Q: What does HSE06 give for the (10-1) surface of Ca$_2$Nb$_2$O$_7$ in P2$_1$ (outermost layer O, subsurface O and Ca, from the bulk band edges)?
A: The electron affinity is 3.11 eV.

Task: estimate the r²SCAN result for the (110) surface of Sr$_3$PdIrO$_6$ in C2/c (outermost layer O, subsurface Sr, from the bulk band edges).
Answer: electron affinity 3.25 eV

Q: What does r²SCAN give for the (10-10) surface of La$_3$CoGaS$_7$ in P6$_3$ (outermost layer S, subsurface S and La, from the bulk band edges)?
A: The electron affinity is 4.64 eV.

Task: estimate the r²SCAN result for the (001) surface of CrFeP in Pnma (outermost layer Cr, subsurface P, from the bulk band edges).
Answer: electron affinity 3.78 eV